* rhombohedral Cu$_{7}$Al$_{6}$ (No. 166), (10$\bar{1}$1) surface plane, 12.4 Å film: HSE06 theoretical band gap 0.0 eV
* MgYAl, (10-10) film, about 9 Å thick: mBEEF theoretical band gap 0.0 eV
* tetragonal ordered In$_{0.4}$Ga$_{0.4}$Al$_{0.2}$As (No. 119), (100) surface plane, 8.2 Å film: HSE06 theoretical band gap 1.6 eV
* monoclinic Ca$_{2}$Pd$_{3}$Sb$_{2}$ (No. 12), (100) surface plane, 9.9 Å film: HISS theoretical band gap 0.0 eV
* Ta$_{6}$Nb, (100)-oriented film, about 10 Å thick ({210} on the underlying cubic axes), with V for the outermost Ta: HSE06 theoretical band gap 0.0 eV
* monoclinic Sc$_{3}$Ir$_{2}$Ga$_{4}$ (No. 12): HSE06 theoretical band gap 0.0 eV
* SnSe3 (P21/m), (010) surface, 8.2 Å film: HSE06 theoretical band gap 0.0 eV
* InGaSe3 (Cc), (010) surface, 11.9 Å film: HSE06 theoretical band gap 2.1 eV